Relaxed structures from a DFT study of Pd on Ge's site at the Lomer edge dislocation in Ge (Fd-3m)

They can include metastable forms and reference structures, such as a clean host or a free molecule. Learned potentials proposed many of the starting structures, and made any amorphous part.

The defect in the dipole's cell (Ge559Pd), relaxed in r2SCAN:
560
Lattice="19.962 -20.1924 -2.0262 19.9653 20.1924 1.9898 0 0 16.0607" pbc="T T T"
Ge 20.05 -18.029 -0.013
Ge 22.155 -16.586 -0.018
Ge 18.168 -16.548 -0.014
Ge 20.485 -12.27 -0.017
Ge 24.499 -12.269 -0.022
Ge 16.579 -12.211 -0.012
Ge 12.646 -12.085 -0.01
Ge 14.652 -10.765 -0.013
Ge 18.553 -10.794 -0.015
Ge 22.496 -10.821 -0.021
Ge 26.569 -10.847 -0.025
Ge 8.639 -6.772 -0.007
Ge 12.636 -6.775 -0.012
Ge 16.515 -6.612 -0.014
Ge 20.392 -6.494 -0.02
Ge 24.428 -6.453 -0.024
Ge 28.563 -6.308 -0.027
Ge 32.673 -6.312 -0.027
Ge 10.639 -5.477 -0.008
Ge 6.781 -5.259 -0.003
Ge 14.503 -5.27 -0.012
Ge 18.352 -5.061 -0.019
Ge 22.334 -5.037 -0.022
Ge 26.403 -4.958 -0.025
Ge 34.839 -4.969 -0.023
Ge 30.618 -4.779 -0.027
Ge 9.401 -1.307 -0.01
Ge 11.892 -1.316 -0.012
Ge 5.656 -0.799 -0.004
Ge 15.65 -0.827 -0.02
Ge 19.684 -0.752 -0.022
Ge 1.613 -0.734 0.006
Ge 23.726 -0.697 -0.024
Ge 37.499 -0.684 -0.029
Ge 27.83 -0.555 -0.026
Ge 33.389 -0.552 -0.029
Ge 19.689 -19.436 1.996
Ge 22.335 -15.154 1.991
Ge 18.352 -15.13 1.994
Ge 20.391 -13.698 1.991
Ge 24.425 -13.736 1.986
Ge 16.511 -13.582 1.995
Ge 10.614 -9.424 1.997
Ge 14.647 -9.425 1.994
Ge 18.552 -9.399 1.992
Ge 22.497 -9.368 1.986
Ge 26.572 -9.343 1.982
Ge 30.617 -9.337 1.978
Ge 8.589 -8.101 2
Ge 12.637 -8.106 1.995
Ge 16.577 -7.983 1.993
Ge 20.483 -7.922 1.989
Ge 24.501 -7.92 1.984
Ge 28.589 -7.828 1.98
Ge 10.644 -4.173 1.997
Ge 6.872 -3.893 2.002
Ge 14.419 -3.908 1.994
Ge 18.17 -3.643 1.988
Ge 22.154 -3.602 1.985
Ge 26.271 -3.496 1.982
Ge 34.962 -3.495 1.977
Ge 30.616 -3.241 1.979
Ge 8.877 -2.594 1.999
Ge 12.418 -2.602 1.997
Ge 5.221 -2.179 2.007
Ge 16.096 -2.222 1.99
Ge 20.048 -2.158 1.987
Ge 24.07 -2.114 1.985
Ge 37.151 -2.098 1.978
Ge 28.242 -1.971 1.982
Ge 32.987 -1.972 1.978
Ge 8.284 1.98 2.003
Ge 13.011 1.964 1.991
Ge 4.111 2.12 2.009
Ge 17.181 2.104 1.985
Ge 21.203 2.149 1.982
Ge 25.154 2.216 1.983
Ge 36.061 2.222 1.978
Ge 28.831 2.605 1.98
Ge 32.376 2.602 1.98
Ge 10.646 3.244 1.996
Ge 6.308 3.502 2.003
Ge 14.98 3.486 1.987
Ge 19.096 3.592 1.983
Ge 23.079 3.636 1.983
Ge 26.825 3.908 1.98
Ge 34.379 3.905 1.979
Ge 30.603 4.178 1.98
Ge 8.62 7.829 1.999
Ge 12.667 7.823 1.992
Ge 16.711 7.856 1.958
Ge 20.746 7.894 1.965
Ge 24.64 7.992 1.993
Ge 28.577 8.112 1.985
Ge 10.645 9.334 1.996
Ge 14.681 9.331 1.989
Ge 18.697 9.279 1.952
Ge 22.648 9.408 1.995
Ge 26.566 9.436 1.988
Ge 30.594 9.431 1.981
Ge 24.729 13.599 1.992
Ge 16.853 13.719 2.013
Ge 18.944 15.139 2.034
Ge 22.922 15.185 1.999
Ge 20.933 13.715 2.133
Ge 18.832 10.688 3.932
Ge 20.05 -18.029 4.003
Ge 22.155 -16.586 3.999
Ge 18.169 -16.548 4.002
Ge 20.485 -12.27 3.999
Ge 24.501 -12.269 3.993
Ge 16.579 -12.211 4.002
Ge 12.648 -12.086 4.003
Ge 14.653 -10.766 4.001
Ge 18.554 -10.795 4
Ge 22.497 -10.821 3.994
Ge 26.57 -10.847 3.99
Ge 8.644 -6.769 4.006
Ge 12.639 -6.774 4.002
Ge 16.516 -6.611 4
Ge 20.393 -6.493 3.995
Ge 24.429 -6.453 3.991
Ge 28.566 -6.308 3.987
Ge 32.68 -6.312 3.98
Ge 10.643 -5.475 4.003
Ge 6.785 -5.259 4.006
Ge 14.505 -5.269 4.001
Ge 18.353 -5.06 3.996
Ge 22.335 -5.037 3.993
Ge 26.404 -4.958 3.989
Ge 34.852 -4.973 3.973
Ge 30.622 -4.78 3.984
Ge 9.402 -1.307 4.007
Ge 11.893 -1.316 4.005
Ge 5.658 -0.796 4.021
Ge 15.65 -0.826 3.997
Ge 19.684 -0.751 3.994
Ge 1.615 -0.734 4.019
Ge 23.726 -0.697 3.992
Ge 37.498 -0.684 3.986
Ge 27.831 -0.556 3.989
Ge 33.39 -0.552 3.985
Ge 7.88 0.57 4.013
Ge 13.422 0.552 4
Ge 3.769 0.706 4.019
Ge 17.526 0.689 3.994
Ge 21.568 0.744 3.991
Ge 25.601 0.82 3.991
Ge 35.617 0.827 3.986
Ge 29.358 1.315 3.987
Ge 31.851 1.312 3.987
Ge 10.647 4.777 4.005
Ge 14.847 4.941 3.998
Ge 6.439 4.962 4.011
Ge 18.914 5.024 3.991
Ge 22.89 5.052 3.99
Ge 26.737 5.269 3.989
Ge 34.466 5.266 3.987
Ge 30.601 5.48 3.988
Ge 8.595 6.311 4.007
Ge 12.695 6.306 4.001
Ge 16.815 6.432 3.993
Ge 20.852 6.485 3.989
Ge 24.72 6.61 3.989
Ge 28.6 6.776 3.989
Ge 32.6 6.775 3.986
Ge 14.713 10.838 3.996
Ge 26.526 10.782 3.992
Ge 22.531 10.854 3.977
Ge 16.839 12.212 3.993
Ge 24.568 12.227 3.994
Ge 12.691 12.356 4.002
Ge 19.108 16.614 4.01
Ge 23.127 16.599 4.007
Ge 21.22 18.05 4.002
Pd 20.613 12.303 4.08
Ge 20.996 13.809 5.914
Ge 19.686 -19.435 6.013
Ge 22.334 -15.152 6.006
Ge 18.352 -15.131 6.01
Ge 20.391 -13.697 6.006
Ge 24.426 -13.735 6.001
Ge 16.512 -13.582 6.011
Ge 10.636 -9.426 6.012
Ge 14.656 -9.425 6.009
Ge 18.556 -9.4 6.007
Ge 22.499 -9.368 6.001
Ge 26.573 -9.342 5.997
Ge 30.616 -9.333 5.992
Ge 8.622 -8.102 6.012
Ge 12.65 -8.104 6.01
Ge 16.583 -7.982 6.007
Ge 20.486 -7.921 6.003
Ge 24.502 -7.92 5.999
Ge 28.588 -7.827 5.995
Ge 10.644 -4.175 6.012
Ge 6.868 -3.894 6.015
Ge 14.42 -3.909 6.01
Ge 18.17 -3.643 6.003
Ge 22.155 -3.602 6
Ge 26.272 -3.496 5.996
Ge 34.966 -3.503 5.984
Ge 30.618 -3.243 5.992
Ge 8.876 -2.597 6.013
Ge 12.419 -2.604 6.013
Ge 5.226 -2.171 6.044
Ge 16.096 -2.223 6.005
Ge 20.048 -2.159 6.002
Ge 24.071 -2.114 6
Ge 37.159 -2.111 5.986
Ge 28.244 -1.972 5.996
Ge 32.99 -1.976 5.988
Ge 8.285 1.98 6.022
Ge 13.012 1.964 6.01
Ge 4.112 2.121 6.027
Ge 17.182 2.105 6.003
Ge 21.204 2.15 5.999
Ge 25.154 2.217 5.998
Ge 36.061 2.223 5.995
Ge 28.831 2.605 5.995
Ge 32.376 2.601 5.995
Ge 10.647 3.244 6.014
Ge 6.309 3.501 6.02
Ge 14.981 3.486 6.008
Ge 19.097 3.594 6.001
Ge 23.079 3.637 5.998
Ge 26.825 3.908 5.996
Ge 34.379 3.905 5.996
Ge 30.604 4.177 5.995
Ge 8.622 7.829 6.015
Ge 12.672 7.825 6.009
Ge 16.73 7.883 6.012
Ge 20.744 7.905 6.003
Ge 24.638 8 5.981
Ge 28.579 8.111 5.993
Ge 10.648 9.335 6.013
Ge 14.685 9.335 6.004
Ge 18.72 9.327 5.983
Ge 22.644 9.421 5.984
Ge 26.569 9.435 5.994
Ge 30.596 9.43 5.993
Ge 24.727 13.607 5.995
Ge 16.874 13.719 5.984
Ge 18.96 15.156 5.999
Ge 22.965 15.246 6.052
Ge 20.777 12.313 7.926
Ge 20.05 -18.028 8.02
Ge 22.156 -16.585 8.014
Ge 18.167 -16.548 8.018
Ge 20.487 -12.269 8.014
Ge 24.502 -12.268 8.008
Ge 16.582 -12.211 8.017
Ge 12.651 -12.086 8.019
Ge 10.637 -10.763 8.019
Ge 14.656 -10.765 8.017
Ge 18.556 -10.794 8.015
Ge 22.498 -10.82 8.009
Ge 26.572 -10.846 8.005
Ge 8.64 -6.772 8.02
Ge 12.636 -6.774 8.018
Ge 16.516 -6.612 8.015
Ge 20.392 -6.494 8.01
Ge 24.428 -6.452 8.006
Ge 28.562 -6.308 8.002
Ge 32.669 -6.309 7.998
Ge 10.639 -5.477 8.019
Ge 6.779 -5.259 8.021
Ge 14.504 -5.271 8.016
Ge 18.352 -5.061 8.011
Ge 22.334 -5.037 8.008
Ge 26.402 -4.958 8.004
Ge 34.828 -4.959 7.996
Ge 30.615 -4.777 8.001
Ge 9.401 -1.308 8.021
Ge 11.892 -1.318 8.021
Ge 5.663 -0.795 8.048
Ge 15.65 -0.827 8.013
Ge 19.684 -0.752 8.011
Ge 1.611 -0.731 8.04
Ge 23.726 -0.697 8.008
Ge 37.504 -0.694 8.001
Ge 27.831 -0.556 8.004
Ge 33.39 -0.558 7.999
Ge 7.884 0.572 8.035
Ge 13.422 0.551 8.017
Ge 3.772 0.704 8.037
Ge 17.526 0.688 8.01
Ge 21.568 0.743 8.007
Ge 25.602 0.82 8.005
Ge 35.619 0.819 7.999
Ge 29.359 1.314 8.002
Ge 31.853 1.31 8.001
Ge 10.65 4.779 8.021
Ge 14.846 4.942 8.02
Ge 6.44 4.963 8.027
Ge 18.914 5.025 8.01
Ge 22.894 5.054 8.006
Ge 26.732 5.279 7.997
Ge 34.466 5.265 8.004
Ge 30.6 5.481 8.001
Ge 8.597 6.312 8.023
Ge 12.698 6.309 8.018
Ge 16.817 6.432 8.019
Ge 20.855 6.482 8.01
Ge 24.714 6.624 7.998
Ge 28.6 6.78 8.002
Ge 32.6 6.775 8.001
Ge 14.697 10.847 8.009
Ge 18.774 10.829 7.963
Ge 22.681 10.806 7.997
Ge 26.579 10.775 8.003
Ge 24.656 12.225 7.998
Ge 16.769 12.271 8.002
Ge 12.682 12.364 8.015
Ge 19.122 16.598 8.019
Ge 21.216 18.056 8.022
Ge 23.129 16.62 8.062
Ge 19.687 -19.439 10.027
Ge 22.335 -15.151 10.021
Ge 18.352 -15.129 10.025
Ge 20.392 -13.697 10.02
Ge 24.427 -13.735 10.016
Ge 16.512 -13.582 10.025
Ge 10.637 -9.426 10.027
Ge 14.656 -9.426 10.024
Ge 18.556 -9.4 10.022
Ge 22.499 -9.368 10.016
Ge 26.573 -9.342 10.012
Ge 30.614 -9.333 10.009
Ge 8.624 -8.102 10.029
Ge 12.651 -8.105 10.025
Ge 16.583 -7.983 10.023
Ge 20.486 -7.921 10.019
Ge 24.501 -7.92 10.014
Ge 28.587 -7.826 10.01
Ge 10.639 -4.177 10.027
Ge 6.868 -3.901 10.031
Ge 14.418 -3.911 10.024
Ge 18.169 -3.645 10.018
Ge 22.154 -3.603 10.015
Ge 26.271 -3.496 10.012
Ge 34.957 -3.498 10.008
Ge 30.614 -3.241 10.009
Ge 8.871 -2.597 10.028
Ge 12.415 -2.61 10.025
Ge 5.198 -2.208 10.041
Ge 16.095 -2.225 10.02
Ge 20.047 -2.16 10.017
Ge 24.07 -2.115 10.015
Ge 37.154 -2.113 10.009
Ge 28.242 -1.971 10.012
Ge 32.984 -1.972 10.008
Ge 8.292 1.984 10.038
Ge 13.013 1.963 10.027
Ge 4.111 2.122 10.042
Ge 17.183 2.105 10.018
Ge 21.206 2.151 10.014
Ge 25.155 2.218 10.013
Ge 36.065 2.213 10.011
Ge 28.83 2.607 10.007
Ge 32.377 2.599 10.009
Ge 10.651 3.247 10.03
Ge 6.311 3.501 10.035
Ge 14.983 3.485 10.027
Ge 19.099 3.593 10.017
Ge 23.081 3.639 10.014
Ge 26.824 3.913 10.007
Ge 34.382 3.899 10.01
Ge 30.606 4.177 10.008
Ge 8.625 7.831 10.03
Ge 12.678 7.83 10.024
Ge 16.762 7.925 10.009
Ge 20.763 7.92 10.009
Ge 24.657 7.99 10.009
Ge 28.588 8.108 10.011
Ge 10.651 9.338 10.027
Ge 14.691 9.347 10.018
Ge 18.765 9.385 9.993
Ge 22.683 9.409 10.009
Ge 26.584 9.433 10.01
Ge 24.733 13.589 10.012
Ge 16.838 13.736 10.016
Ge 20.868 13.71 9.999
Ge 18.925 15.161 10.021
Ge 22.903 15.15 10.026
Ge 20.049 -18.029 12.033
Ge 22.155 -16.585 12.027
Ge 18.168 -16.547 12.031
Ge 20.486 -12.27 12.029
Ge 24.501 -12.268 12.023
Ge 16.581 -12.211 12.033
Ge 12.651 -12.087 12.033
Ge 10.637 -10.763 12.034
Ge 14.655 -10.766 12.032
Ge 18.555 -10.794 12.03
Ge 22.498 -10.821 12.024
Ge 26.571 -10.846 12.02
Ge 8.639 -6.773 12.038
Ge 12.636 -6.774 12.033
Ge 16.515 -6.612 12.031
Ge 20.392 -6.494 12.025
Ge 24.427 -6.453 12.021
Ge 28.561 -6.308 12.018
Ge 32.667 -6.309 12.017
Ge 10.638 -5.477 12.036
Ge 6.777 -5.262 12.04
Ge 14.503 -5.271 12.032
Ge 18.352 -5.062 12.027
Ge 22.334 -5.037 12.023
Ge 26.401 -4.958 12.02
Ge 34.826 -4.96 12.017
Ge 30.614 -4.777 12.017
Ge 9.399 -1.312 12.036
Ge 11.889 -1.324 12.033
Ge 5.652 -0.809 12.044
Ge 15.65 -0.83 12.026
Ge 19.685 -0.753 12.024
Ge 1.613 -0.737 12.049
Ge 23.727 -0.697 12.022
Ge 37.506 -0.702 12.023
Ge 27.831 -0.554 12.02
Ge 33.389 -0.556 12.018
Ge 13.419 0.542 12.029
Ge 7.877 0.565 12.039
Ge 3.77 0.701 12.047
Ge 17.526 0.685 12.024
Ge 21.57 0.742 12.02
Ge 25.602 0.821 12.02
Ge 35.62 0.815 12.022
Ge 29.357 1.319 12.017
Ge 31.852 1.313 12.019
Ge 10.652 4.782 12.035
Ge 6.44 4.964 12.041
Ge 14.859 4.958 12.026
Ge 18.919 5.031 12.021
Ge 22.896 5.058 12.019
Ge 26.739 5.272 12.018
Ge 34.467 5.266 12.015
Ge 30.603 5.478 12.017
Ge 8.598 6.313 12.037
Ge 12.701 6.312 12.031
Ge 16.833 6.459 12.021
Ge 20.857 6.493 12.019
Ge 24.727 6.616 12.018
Ge 28.605 6.777 12.018
Ge 32.601 6.774 12.015
Ge 14.693 10.848 12.029
Ge 18.761 10.822 12.018
Ge 22.689 10.799 12.022
Ge 26.584 10.77 12.021
Ge 24.661 12.22 12.022
Ge 16.761 12.274 12.028
Ge 20.766 12.28 12.032
Ge 12.679 12.366 12.033
Ge 19.114 16.593 12.036
Ge 23.088 16.559 12.04
Ge 21.211 18.045 12.033
Ge 19.689 -19.436 14.04
Ge 22.334 -15.153 14.035
Ge 18.351 -15.13 14.039
Ge 20.391 -13.697 14.036
Ge 24.425 -13.735 14.03
Ge 16.511 -13.582 14.041
Ge 10.635 -9.427 14.043
Ge 14.655 -9.426 14.04
Ge 18.555 -9.4 14.038
Ge 22.498 -9.369 14.032
Ge 26.572 -9.342 14.028
Ge 30.614 -9.334 14.025
Ge 8.621 -8.103 14.046
Ge 12.649 -8.105 14.041
Ge 16.582 -7.983 14.039
Ge 20.485 -7.921 14.034
Ge 24.501 -7.92 14.029
Ge 28.586 -7.827 14.026
Ge 10.639 -4.177 14.044
Ge 6.867 -3.899 14.048
Ge 14.417 -3.91 14.04
Ge 18.169 -3.645 14.033
Ge 22.154 -3.603 14.03
Ge 26.272 -3.496 14.027
Ge 34.962 -3.503 14.03
Ge 30.616 -3.242 14.025
Ge 8.872 -2.597 14.045
Ge 12.415 -2.608 14.043
Ge 16.094 -2.225 14.035
Ge 20.047 -2.16 14.032
Ge 24.071 -2.114 14.03
Ge 37.162 -2.123 14.039
Ge 28.242 -1.97 14.028
Ge 32.988 -1.974 14.027
Ge 8.284 1.98 14.045
Ge 13.008 1.961 14.03
Ge 17.181 2.103 14.028
Ge 21.205 2.149 14.026
Ge 25.155 2.217 14.027
Ge 36.061 2.224 14.024
Ge 28.83 2.607 14.027
Ge 32.375 2.603 14.027
Ge 10.646 3.243 14.04
Ge 6.308 3.501 14.048
Ge 14.978 3.48 14.024
Ge 19.098 3.59 14.026
Ge 23.082 3.636 14.024
Ge 26.824 3.911 14.027
Ge 34.378 3.906 14.024
Ge 30.603 4.18 14.026
Ge 8.624 7.831 14.045
Ge 12.677 7.829 14.039
Ge 16.758 7.919 14.034
Ge 20.762 7.917 14.029
Ge 24.657 7.987 14.029
Ge 28.588 8.108 14.027
Ge 10.65 9.337 14.043
Ge 14.689 9.345 14.038
Ge 18.76 9.377 14.035
Ge 22.684 9.405 14.031
Ge 26.583 9.431 14.029
Ge 24.732 13.586 14.035
Ge 16.835 13.733 14.044
Ge 18.923 15.156 14.049
Ge 5.21 -2.195 14.051
Ge 4.11 2.121 14.053
Ge 20.864 13.703 14.073
Ge 22.898 15.143 14.05
Ge 13.422 0.552 16.043
Ge 17.526 0.689 16.038
Ge 21.568 0.743 16.036
Ge 25.6 0.82 16.036
Ge 35.617 0.826 16.029
Ge 29.358 1.315 16.033
Ge 31.851 1.313 16.033
Ge 10.646 4.777 16.048
Ge 14.839 4.932 16.028
Ge 18.912 5.019 16.031
Ge 22.896 5.048 16.031
Ge 26.733 5.276 16.037
Ge 34.464 5.268 16.033
Ge 30.599 5.482 16.035
Ge 12.694 6.305 16.043
Ge 16.807 6.415 16.016
Ge 20.856 6.472 16.026
Ge 24.716 6.618 16.038
Ge 28.599 6.78 16.036
Ge 32.598 6.776 16.032
Ge 14.693 10.845 16.048
Ge 22.681 10.796 16.046
Ge 26.579 10.772 16.038
Ge 24.653 12.22 16.048
Ge 23.103 16.579 16.042
Ge 21.215 18.048 16.05
Ge 7.879 0.569 16.054
Ge 3.769 0.704 16.061
Ge 6.438 4.963 16.056
Ge 8.595 6.311 16.052
Ge 18.764 10.812 16.064
Ge 16.765 12.267 16.054
Ge 20.766 12.289 16.135
Ge 12.68 12.363 16.051
Ge 19.129 16.58 16.061
